First-principles data

Calculations on NiZnAl4 [I41/amd] with r2SCAN yield a 3d-projected electron count per Ni site in the occupied bands of 8.9, a DOS-weighted average of E − E_F over occupied Ni 3d states of -2.50 eV, a 3d-projected electron count per Zn site in the occupied bands of 9.9, a DOS-weighted average of E − E_F over occupied Zn 3d states of -8.10 eV, a 3p-projected electron count per Al site in the occupied bands of 2.3 and a DOS-weighted average of E − E_F over occupied Al 3p states of -3.57 eV.
With r2SCAN, we obtain for Ba4InO [No. 88] a total magnetic moment per atom of 0.15 μB per atom.
With r2SCAN, we obtain for Sr2AgIn3Al4 [No. 115] a 3p-projected electron count per Al site in the occupied bands of 2.3 and a DOS-weighted average of E − E_F over occupied Al 3p states of -2.92 eV.
With r2SCAN, we obtain for Fe3Ni6Ir [No. 11] a mean net atomic charge of Fe from Bader analysis of 0.46 e, a mean net atomic charge of Ni from Bader analysis of -0.14 e and a mean net atomic charge of Ir from Bader analysis of -0.55 e.
Calculations on C14H11N3S [No. 5] with r2SCAN+rVV10 yield a m_e*[010] of 3.6 m_0, an electron effective mass at 2° from the a axis of 4.0 m_0 and a m_e* at 2° from the ab-plane normal of 18 m_0.
Calculations on Os3Al2Si3 [P-1] with r2SCAN yield a calculated min. direct gap of 0.68 eV and a calculated E_g (with SOC) of 0.66 eV.
With r2SCAN, we obtain for W2Cr3Si [No. 166] a 400–700 nm absorption cross section per volume of a sphere in water in the small-particle limit of 10 μm²/μm³ and a 700–1350 nm absorption cross section per volume of a sphere in water in the small-particle limit of 4.2 μm²/μm³.
Calculations on ordered PdIn0.5Ga2.5 [No. 71] with r2SCAN yield a shortest Pd–Ga distance of 2.51 Å and a shortest Pd–In distance of 2.79 Å.
With r2SCAN, we obtain for Ti3NbFe [No. 12] a shortest Ti–Fe distance of 2.53 Å and a shortest Ti–Nb distance of 2.81 Å.
With r2SCAN shifted to the HSE06 gap, we obtain for MgAgAs-type ErNiSb an optical absorption coefficient for vertical transitions at a wavelength of 589 nm of 45 per μm and an ideal solar cell efficiency for a 0.5 μm thick absorber with direct absorption only of 3.8 %.
Calculations on VNi2PdPt [P21/m] with r2SCAN yield a 400–700 nm absorption cross section per volume of a sphere in water in the small-particle limit of 9.3 μm²/μm³ and a 700–1350 nm absorption cross section per volume of a sphere in water in the small-particle limit of 2.8 μm²/μm³.
With r2SCAN, we obtain for VRhPdCu [No. 99] an average atomic basin volume of vanadium from Bader analysis of 9.4 Å^3, an average atomic basin volume of rhodium from Bader analysis of 16.5 Å^3, an average atomic basin volume of palladium from Bader analysis of 16.8 Å^3 and an average atomic basin volume of copper from Bader analysis of 11.3 Å^3.